First-principles data

crystal	space group	system	method	remark	result
La2GeI2	-	substitutional Se impurity at the I site (Se_I) in a sheet, substitution level 1/14	DFT (PBEsol)	-	ΔE_sub 0.7 eV
CoAlSi	F-43m, no. 216	substitutional Ir impurity at the Co site (Ir_Co), substitution level 1/8	DFT (PBEsol)	-	DOS near EF (about ±0.4 eV) 0.614 states/eV per atom
Ti4Al	C2/c, no. 15	substitutional Tl impurity at the Al site (Tl_Al), substitution level 1/6	hybrid DFT (HSE06)	doubtful: the average over energy may be far from the value at the Fermi level itself, and can even change the other way	DOS near EF (about ±0.4 eV) 0.776 states/eV per atom
NbW3	P4_2/mmc, no. 131	neutral W vacancy defect (Vac_W) (12-fold site), Nb-rich environment, 32 atoms per supercell	DFT (PBEsol)	-	formation enthalpy 3.8 eV
BaIrNiZn	R3m, no. 160	substitutional Au impurity at the Zn site (Au_Zn), substitution level 1/8	DFT (LDA)	-	DOS near EF (about ±0.4 eV) 0.768 states/eV per atom
Li2CaPbCl6	R3, no. 146	neutral Pb-on-Li antisite defect (Pb_Li) (site 2 of 2), 30-atom host supercell	DFT (r2SCAN)	-	total spin moment per cell 1 Bohr magnetons; largest atomic spin magnetic moment 0.256 Bohr magnetons
Zr4O	R-3, no. 148	neutral O vacancy defect (Vac_O) (site 2 of 2), 30-atom host supercell	hybrid DFT (HSE06)	-	DOS near EF (about ±0.4 eV) 0.451 states/eV per atom
Ti4RhAg	-	(110) film, about 8 Å thick, with Au for the outermost Rh	DFT (LDA)	-	total magnetic moment per atom 0.2 μB per atom
Ca2RhPd3Ge4	P-4m2	-	DFT (r2SCAN)	-	DOS near EF (about ±0.4 eV) 0.425 states/eV per atom
ordered GaSe0.375S0.625	P3m1, no. 156	neutral S-on-Se antisite defect (S_Se) (site 3 of 3), 48-atom host supercell	HSE06+D3	-	average outward breathing displacement of the defect's nearest neighbours -0.053 Å; max. displacement of host atoms 0.053 Å
Ba2Ir3O8	C2/m, no. 12	neutral Ir interstitial (Ir_i), 26-atom host supercell	DFT (r2SCAN)	-	max. displacement of host atoms 0.514 Å
AlGa3S4F4	P3m1	-	PET-MAD-S 1.6+D3(BJ) (machine-learned potential)	-	second-order elastic constant C44 14.41 GPa; largest normal-mode wavenumber at the simulation cell's Brillouin-zone center 819.5 cm-1; mixing enthalpy with respect to P3m1 GaSF and P3m1 AlSF -0.781 meV/atom; Hill-averaged Poisson ratio 0.261
TaWMoSi6	I4mm, no. 107	neutral Si vacancy defect (Vac_Si) (next to 4 Mo, 5 Si and 1 W), 36-atom supercell, elemental reference states	r²SCAN-L	doubtful: it includes the strain energy of another functional's geometry	formation enthalpy 2.5 eV
Pb7SSe4Te2	I4mm, no. 107	neutral Se vacancy defect (Vac_Se) (site 4 of 4), 28-atom host supercell	r²SCAN+rVV10	-	total spin moment per cell 0.000 Bohr magnetons; largest atomic spin magnetic moment 0.000 Bohr magnetons
Cd2Hg3Zn2Te7	Cm	Cl substituting for Te (site 3 of 7), 1 in 21	DFT (PBEsol)	doubtful	ΔE_sub 0.2 eV
scheelite-type HfGeO4	-	substitutional Ir impurity at the Ge site (Ir_Ge), 12.5% Ir doping	hybrid DFT (HSE06)	-	cell parameter a 4.878 Å; cell length c 10.49 Å; average distance from the impurity site to the 4 nearest atoms 1.938 Å; per-atom volume change ΔV/V0 0.793 %
Si2CGe	Pmc2_1, no. 26	-	optPBE-vdW	-	DOS near EF (about ±0.4 eV) 0.083 states/eV per atom
CsAcSSe	R3m	(11-20) surface, 8.9 Å film	hybrid DFT (HSE06)	-	theoretical band-gap energy 3.1 eV
CaZnGe	P-62m, no. 189	-	SevenNet-l3i5 (machine-learned potential)	-	softest optical mode frequency at q = 0 (negative if unstable) 73.54 cm-1
CdBr2	R-3m, no. 166	-	r²SCAN+rVV10	doubtful	hole effective mass (harmonic mean over directions) 1.219 m_0
SnReS4	Cm, no. 8	-	rVV10	doubtful: the cells may differ in a second way, such as a distortion that only some of them made, so their differences needn't come from the stated change	density 5.739 g cm⁻³; average nearest-neighbor distance ⟨dNN⟩ 2.515 Å
Zr2Cu2Ga3	P2_1/m, no. 11	neutral Ga-on-Zr antisite defect (Ga_Zr) (9-fold site), 28-atom host supercell	r²SCAN+D3(BJ)-ATM	-	DOS near EF (about ±0.4 eV) 0.367 states/eV per atom
In3Ga5Se6S2	P3m1, no. 156	neutral Ga-on-In antisite defect (Ga_In) (site 3 of 3), 48-atom supercell, elemental reference states	r²SCAN+D3(BJ)	-	formation enthalpy -0.2 eV
Ta2RuNiSi2	R3m, no. 160	neutral Si-on-Ni antisite defect (Si_Ni), 24-atom supercell, elemental reference states	SCAN+rVV10	doubtful: it includes the strain energy of another functional's geometry	formation enthalpy 4.1 eV
Ti2TaNbC3	R3m	neutral Ta vacancy, 28-atom cell, from the pure elements	DFT (r2SCAN)	-	formation enthalpy 5.9 eV
La3Zn2Sn2	Immm, no. 71	neutral Sn interstitial (Sn_i), 35-atom supercell, elemental reference states	DFT (r2SCAN)	doubtful: a label or description may not fit the structure that was computed	formation enthalpy 0.0 eV
Sc3CoAu2	P4/mmm	Zn substituting for Au, 12.5% Zn	N12	doubtful	total spin moment per cell 0.214 Bohr magnetons
bcc V	-	-	BEEF-vdW	-	DOS near EF (about ±0.4 eV) 1.702 states/eV per atom
NbW3Mo(010)	Fmm2, no. 42	thickness t = 9.0 Å	OFR2	-	vacuum work function 4.6 eV
ScTaO4	P2_1, no. 4	substitutional N impurity at the O site (N_O) (site 4 of 4), 6.25% N doping	DFT (r2SCAN)	-	cell parameter a 5.016 Å; cell length b 5.078 Å; cell length c 5.278 Å; per-atom volume change ΔV/V0 1.000 %
CoSe2(001)	Fd-3m, no. 227	thickness t = 9.6 Å	v2-sregTM	-	DOS near EF (about ±0.2 eV) 0.760 states/eV per atom
Nb6PtAg	Pm-3, no. 200	substitutional Au impurity at the Pt site (Au_Pt), substitution level 1/4	BEEF-vdW	-	ΔE_sub 1.4 eV